Computed values

formula; functional; remark; result
P42/mnm MgF2(110) on P4/mmm TiAl(001); r2SCAN+rVV10; this method missed its lab check; electronic permittivity of the film along the normal 1.96
AlGaN2(0001)/RhIn interface; r²SCAN; -; interface energy 1.88 J/m²
nickel tungstate (120) [P2/c] on a zinc silicon nitride (010) [Pna21] substrate; r2SCAN+rVV10; -; "work of separation 1.65 J/m²; shortest distance across 1.63 Å; interface dipole 0.24 eV"
crystalline NbAlC2 on top of amorphous zirconia; r2SCAN with HSE06 band edges; "a learned potential made the glass; doubtful"; hole barrier 4.251 eV
zinc germanium arsenide (101) [I-42d] on a zinc tin phosphide (101) [I-42d] substrate, lattice match 3; r2SCAN+rVV10; -; "work of separation 1.86 J/m²; shortest distance across 2.34 Å; interface dipole -0.05 eV"
indium monoselenide (0001) [R3m]/calcium magnesium nitride (0001) [P-3m1] stack; r2SCAN+rVV10 with HSE06 band edges; -; "valence offset (film less substrate) -0.97 eV; conduction offset (film less substrate) -3.15 eV"
sodium oxide (111) (antifluorite structure)/indium(101) interface; r2SCAN+rVV10; this method failed its lab check; "work of separation 0.57 J/m²; work of adhesion (at most twice the metal's surface energy) 0.57 J/m²; contact angle 84 degrees"
AlGaN2(10-10)/scandium phosphide interface; r²SCAN; -; interface energy 1.55 J/m²
In2AsP(001)/niobium monoxide interface; r²SCAN; -; interface energy 0.01 J/m²
niobium diarsenide (001) [C2/m] on a lanthanum oxide (110) [Ia-3] substrate; r2SCAN+rVV10; this method failed a lab check: work of separation; work of separation 1.61 J/m²
P42/mnm Ti2N(110) on P-421m BaS3(100); r2SCAN+rVV10 with HSE06 band edges; this method failed a lab check: a barrier's change between two metals on one substrate; "electron barrier 0.76 eV; hole barrier 1.69 eV"
P4/nmm LaOF(001) on P-4m2 HgCdTe2(001) [zincblende (100)]; r2SCAN+rVV10 with HSE06 band edges; -; "valence offset (film less substrate) -1.95 eV; conduction offset (film less substrate) 4.01 eV"
c-BN(001)/dimolybdenum carbide interface; r2SCAN with HSE06 band edges; this method failed its lab check; "electron barrier 3.03 eV; hole barrier 2.76 eV"
YPt3(100) [Pm-3m] on top of CaCd2P2(10-11) [P-3m1]; r2SCAN+rVV10 with HSE06 band edges; this method failed a lab check: a barrier's change between two metals on one substrate; "electron barrier 0.88 eV; hole barrier 0.74 eV"
CoTi on top of amorphous hafnium oxide; r²SCAN; "a learned potential made the glass; this method failed a lab check: effective work function on HfO₂"; effective work function 3.682 eV
hafnium oxide (−111) (baddeleyite structure)/rhodium(111) interface; r2SCAN+rVV10 with HSE06 band edges; -; electron barrier 2.35 eV
boron nitride (110) [F-43m] on a CuBSe2(101) [I-42d] substrate; r2SCAN+rVV10; -; "work of separation 0.47 J/m²; shortest distance across 2.00 Å; interface dipole -0.13 eV"
Cm InGa3N4(010) [wurtzite (11-20)] on I41/amd TiO2(112); r2SCAN+rVV10; -; "work of separation 1.96 J/m²; shortest distance across 1.86 Å; interface dipole -1.21 eV"
Fm-3m Au(110) on I23 Bi12SiO20(110); r2SCAN+rVV10; this method failed a lab check: work of separation; work of separation 0.74 J/m²
platinum diselenide (0001) [P-3m1] on a RbHgF3(100) [Pm-3m] substrate; r2SCAN+rVV10; this method failed a lab check: work of separation; work of separation 0.57 J/m²
La2Sn5 on α-Ga2O3(0001); r2SCAN with HSE06 band edges; this method failed its lab check; "electron barrier 0.88 eV; hole barrier 3.75 eV"
Ti3C2Cl2/single-layer MoSSe (S side down) junction; r2SCAN+rVV10; -; "unrelaxed work of separation 0.289 J/m²; spacing 3.251 Å; work function of the contact 4.535 eV; change of vacuum level on adding the sheet -0.520 eV"
boron nitride (110) [F-43m]/yttrium oxide (110) [Ia-3] stack; r2SCAN+rVV10 with HSE06 band edges; -; "valence offset (film less substrate) 1.14 eV; conduction offset (film less substrate) 1.25 eV"
germanium(110)/ruthenium diboride interface; r²SCAN; -; interface energy 1.20 J/m²